Computed values

Crystal & Space group & Functional & Minimum direct gap minus fundamental gap from HSE06 with spin-orbit coupling [eV] & HSE06 energy gap without minus with spin-orbit interaction [eV] \\
\hline
K$_{2}$AuP & Cmcm & HSE06 with spin-orbit coupling & 0.00 & 0.09 \\
CaPbTi$_{2}$O$_{6}$ & R3 & HSE06 with spin-orbit coupling & 0.14 & 0.04 \\
NaAu$_{3}$Se$_{2}$ & P-3m1 & HSE06 with spin-orbit coupling & 0.50 & 0.21 \\
Rb2AgYF6 & I4/m & HSE06 with spin-orbit coupling & 0.22 & 0.06 \\
La$_{2}$SnS$_{4}$ & Cc & HSE06 with spin-orbit coupling & 0.22 & 0.02 \\
LaCuGeTe$_{3}$ & Cmcm & HSE06 with spin-orbit coupling & 0.39 & 0.02 \\
Zr2N2ICl & P2/m & HSE06 with spin-orbit coupling & 0.88 & 0.11 \\
CaCd2Sb2 & P-3m1 & HSE06 with spin-orbit coupling & 0.08 & 0.25 \\
rubidium hexaiodopalladate & I4/mmm & HSE06 with spin-orbit coupling & 0.44 & 0.20 \\
zinc diarsenide & I4$_{1}$22 & HSE06 with spin-orbit coupling & 0.42 & 0.02 \\
SrSnN$_{2}$ & R-3m & HSE06 with spin-orbit coupling & 0.00 & 0.00 \\
CsK$_{2}$As$_{7}$P$_{4}$ & P1 & HSE06 with spin-orbit coupling & 0.09 & 0.02 \\
NaCu$_{3}$Te$_{2}$ & R-3m & HSE06 with spin-orbit coupling & 0.00 & 0.27 \\
Hg$_{2}$SiTe$_{4}$ & I-4 & HSE06 with spin-orbit coupling & 0.00 & 0.29 \\
Li$_{2}$ZnSiTe$_{4}$ & I-42m & HSE06 with spin-orbit coupling & 0.11 & 0.28 \\
AgAuBr$_{2}$ & C2/m & HSE06 with spin-orbit coupling & 0.17 & 0.16 \\
KPt2S3 & R-3m & HSE06 with spin-orbit coupling & 0.00 & 0.08 \\
GeSiBr & P-3m1 & HSE06 with spin-orbit coupling & 0.00 & 0.09 \\
AgBr & P4/nmm & HSE06 with spin-orbit coupling & 0.00 & 0.13 \\
PbSiTe$_{3}$ & Cmc2$_{1}$ & HSE06 with spin-orbit coupling & 0.17 & 0.26 \\
HgAl2Te4 & I-4 & HSE06 with spin-orbit coupling & 0.00 & 0.30 \\
InGaTe$_{2}$ & R3m & HSE06 with spin-orbit coupling & 0.18 & 0.12 \\
KP$_{7}$ & P2$_{1}$/m & HSE06 with spin-orbit coupling & 0.05 & 0.01 \\
CuAl$_{2}$Ge$_{2}$As$_{5}$ & C2 & HSE06 with spin-orbit coupling & 0.06 & 0.06 \\